Simulation summary

compound	space group	case	functional	remark	result
Hf3ZrTi2N6	P-1	-	PBEsol	-	average DOS within approximately ±0.4 eV of the Fermi level 0.363 states/eV per atom
ordered Ga0.5Al1.5NAs	R3m	S on the N site (S_N) (next to 3 Al and 1 Ga), on 1 of 8 sublattice sites	PBE	-	average DOS within approximately ±0.4 eV of the Fermi level 0.134 states/eV per atom
HfTa2Nb2C5	Imm2	(010) surface, 6.7 Å film	r2SCAN	doubtful: the k-mesh, or the interpolation on it, may be too coarse	average DOS within approximately ±0.2 eV of the Fermi level 0.281 states/eV per atom
ordered PbHf0.5Ti0.5O3	Pm	-	PBE	-	lattice constant a 4.054 Å; unit cell dimension b 8.012 Å; c-axis lattice parameter 4.287 Å
Ta2O5 (tantalum(V) oxide)	Pmmn	(010) slab, film thickness 6.6 Å	revPBE	-	surface formation energy 0.6 J/m2
InGa4Sb5	Cm	-	PBEsol	-	average volume per atom 30 Å3/atom
kyanite (Al2SiO5)	P-1	neutral Al vacancy (site 3 of 4), 32-atom cell	AM05	-	net spin magnetization integrated over the cell 3 μ_B; largest single-site spin moment (m_max) 0.502 μ_B
ordered Mg0.5Cd0.5Se(11-20) surface	R3m	film thickness 8.6 Å	PBE	-	surface formation energy 0.3 J/m2
ordered AlP0.2As0.6Sb0.2(11-20) surface	R3m	film thickness 4.0 Å	revTPSS	doubtful: it includes the strain energy of another functional's geometry	surface formation energy 0.6 J/m2
AlTaO4 (aluminum orthotantalate)	C2/m	-	PBE0@PBE	-	theoretical electronic band gap 6.7 eV
WSiC2	P3m1	-	PW91	-	average DOS within approximately ±0.4 eV of the Fermi level 0.346 states/eV per atom
TaW2C3(11-20) surface	P-6m2	film thickness 4.4 Å	r2SCAN	-	average DOS within approximately ±0.2 eV of the Fermi level 0.648 states/eV per atom